{"compound": "ZnAu4Mg2Ca", "space_group": "R-3m", "method": "r²SCAN", "mean ε2 over 800–2500 nm (interband only, no Drude term)": 45}
{"compound": "AuCu2Pt", "space_group": "P4/mmm", "method": "r²SCAN", "mean ε2 over 800–2500 nm (interband only, no Drude term)": 24}
{"compound": "Ru2Y2B2C", "space_group": "C2/m", "method": "r²SCAN", "mean ε2 over 800–2500 nm (interband only, no Drude term)": 18}
{"compound": "Pd3CaB", "space_group": "Cmcm", "method": "r²SCAN", "mean ε2 over 800–2500 nm (interband only, no Drude term)": 24}
{"compound": "Sn4RhNi2", "space_group": "R-3m", "method": "r²SCAN", "mean ε2 over 800–2500 nm (interband only, no Drude term)": 27}
{"compound": "Ir2GeSi", "space_group": "P21/m", "method": "r²SCAN", "mean ε2 over 800–2500 nm (interband only, no Drude term)": 12}
{"compound": "Ti5MnFe4", "space_group": "P4/mmm", "method": "r²SCAN", "mean ε2 over 800–2500 nm (interband only, no Drude term)": 20}
{"compound": "MoTa2B6", "space_group": "P6/mmm", "method": "r²SCAN", "mean ε2 over 800–2500 nm (interband only, no Drude term)": 74}
{"compound": "PtY2Si3", "space_group": "Fmmm", "method": "r²SCAN", "mean ε2 over 800–2500 nm (interband only, no Drude term)": 16}
{"compound": "Au2Ag2Cu3", "space_group": "C2/m", "method": "r²SCAN", "mean ε2 over 800–2500 nm (interband only, no Drude term)": 21}
{"compound": "IrCoTa", "space_group": "P6_3/mmc", "method": "r²SCAN", "mean ε2 over 800–2500 nm (interband only, no Drude term)": 27}
{"compound": "TiHf2B2", "space_group": "Immm", "method": "r²SCAN", "mean ε2 over 800–2500 nm (interband only, no Drude term)": 37}